| Formula | Theory | Remark | Through-sheet diffusion barrier from the deepest site [eV] |
|---|---|---|---|
| Pd single atom on free-standing 1L 1T-PtSe₂ with one V_Pt | r²SCAN+rVV10 | not checked against measurements; may not be converged; a much deeper state that heals the lattice may be missing; the highest hop lies on one face, not in the crossing | 2.34 |
| Nb (single atom) / free-standing pristine 1L 1H-MoTe₂ | rev-vdW-DF2 on r²SCAN+rVV10 geometries | not checked against measurements; the top is a crossing of two electronic states; assumes that the spin changes freely | 3.63 |
| single Zr atom on suspended 1H-MoS₂ monolayer with a 21.8° 5-7 tilt grain boundary having S-S bonds | RPBE on r²SCAN+rVV10 geometries | not checked against measurements; leaving the opening costs more | 1.46 |
| one tantalum atom on free-standing monolayer 1H-WSe₂ with oxygen in place of one selenium of the upper face | RPBE on r²SCAN+rVV10 geometries | not checked against measurements; the highest hop lies on one face, not in the crossing; assumes that the spin changes freely; a lower state that displaces an atom of the sheet isn't counted | 2.26 |
| isolated Cr atom on substrate-free single-layer h-BN with a 21.8° misorientation tilt boundary of pentagons and heptagons having homonuclear N-N bonds | rev-vdW-DF2 on r²SCAN+rVV10 geometries | not checked against measurements | 2.68 |
| isolated Mo atom on substrate-free 1T-PtS₂ single layer with a cross-layer S vacancy pair on nearest-neighbour top and bottom sites | HSE06+rVV10 on r²SCAN+rVV10 geometries | not checked against measurements; the empty opening is metastable; assumes that the spin changes freely; leaving the opening costs more; a lower state that displaces an atom of the sheet isn't counted | 1.48 |
| single Pt adatom on suspended graphene containing a divacancy with its 4 edge atoms alternately replaced by N and O | rev-vdW-DF2 on r²SCAN+rVV10 geometries | not checked against measurements; leaving the opening costs more | 0.90 |
| one Zn atom on free-standing graphene with a divacancy whose 4 rim atoms are replaced by N and O in turn | RPBE on r²SCAN+rVV10 geometries | not checked against measurements; leaving the opening costs more | 0.22 |
| W adatom on a free-standing 1T-PtSe₂ monolayer containing a single top-layer Se vacancy | RPBE on r²SCAN+rVV10 geometries | not checked against measurements; may not be converged; assumes that the spin changes freely; a lower state that displaces an atom of the sheet isn't counted | 2.72 |
| one In atom on a free-standing 1H-MoS₂ sheet with an isolated Mo vacancy | RPBE on r²SCAN+rVV10 geometries | not checked against measurements; leaving the opening costs more | 1.05 |
| Ru adatom on a free-standing 1T-SnS₂ monolayer containing a single top-layer S vacancy | r²SCAN+rVV10 | not checked against measurements | 3.03 |
| one Co atom on free-standing monolayer GaSe with one Se vacancy in the upper face | rev-vdW-DF2 on r²SCAN+rVV10 geometries | not checked against measurements; leaving the opening costs more | 2.62 |